Calculated properties

wurtz-stannite Cu2FeSiS4, silicon-site germanium, substitution level 1/4 by BEEF-vdW (remark: doubtful: it includes the strain energy of another functional's geometry) => substitution energy 0.82 eV